We ran DFT (PBEsol) on AuPdSn2 (P-31m) (at 4 GPa) and found that its volumetric change is -3.333 %. When VTaS5 (I4mm, tetragonal) (under 0.5 GPa pressure) is calculated with DFT (PBE), the volumetric change is -0.945 %. We ran DFT (PBEsol) on L10 PtNi (P4/mmm) (at 4 GPa) and found that its volumetric change is -1.470 %. When CoCuAl2 (P4/mmm) (at 2 GPa) is calculated with DFT (PBE), the volumetric change is -1.377 %. We ran PBE+D3(BJ) on AlBN2 (P3m1) (at 1.5 GPa) and found that its volumetric change is -4.085 %. When In2CdGeO6 (P-6m2, hexagonal) (under 4 GPa pressure) is calculated with DFT (PBE), the volumetric change is -3.688 %. When ZrGeSi2O8 (P3, trigonal) (under 2 GPa pressure) is calculated with DFT (r2SCAN), the volumetric change is -6.477 %. When CuPt-ordered Ga0.5Al0.5As (under 0.5 GPa pressure) is calculated with DFT (r2SCAN), the volumetric change is -0.643 %. We ran DFT (PBE) on BiHgO2 (P63/mmc, hexagonal) (under 3 GPa pressure) and found that its volumetric change is -4.157 %. When FeB3N4 (P-6m2) (at 0.5 GPa) is calculated with PBE+D3(BJ), the volumetric change is -1.580 %. When RuScLa2O6 (P4/mmm, tetragonal) (under 1.5 GPa pressure) is calculated with DFT (PBEsol), the volumetric change is -0.766 %. When Al6GaN7 (R3m, rhombohedral) (under 5 GPa pressure) is calculated with DFT (PBEsol), the volumetric change is -2.354 %. We ran DFT (PBE) on Fe2BiTiO6 (R3, rhombohedral) (under 9 GPa pressure) and found that its volumetric change is -5.721 %. We ran DFT (PBEsol) on Mg2AsTe2 (P63/mmc, hexagonal) (under 3 GPa pressure) and found that its volumetric change is -6.118 %. When SnVSr2S6 (P-3m1, trigonal) (under 1.5 GPa pressure) is calculated with DFT (PBEsol), the volumetric change is -3.674 %. When Bh PtCo (P-6m2, hexagonal) (under 2 GPa pressure) is calculated with DFT (PBEsol), the volumetric change is -0.774 %. When VCl3 (R-3, rhombohedral) (under 4 GPa pressure) is calculated with PBE+D3(BJ), the volumetric change is -12.00 %. When Rh3Pb2Se2 (R-3m) (at 2 GPa) is calculated with DFT (PBEsol), the volumetric change is -1.935 %. When SnGeSb4Te8 (R-3m, rhombohedral) (under 1.5 GPa pressure) is calculated with rev-vdW-DF2, the volumetric change is -3.555 %. When Cu3PSb (P-6m2, hexagonal) (under 15 GPa pressure) is calculated with DFT (PBEsol), the volumetric change is -12.00 %. When MgNaAs (P4/nmm, tetragonal) (under 2 GPa pressure) is calculated with DFT (PBEsol), the volumetric change is -4.939 %. When As3Se2S (P-3m1, trigonal) (under 10 GPa pressure) is calculated with DFT (PBEsol), the volumetric change is -11.02 %. We ran DFT (PBE) on AlTiSm2O6 (P4/mmm, tetragonal) (under 3 GPa pressure) and found that its volumetric change is -1.593 %. When Al3PAs2 (P3m1, trigonal) (under 3 GPa pressure) is calculated with DFT (PBEsol), the volumetric change is -3.552 %.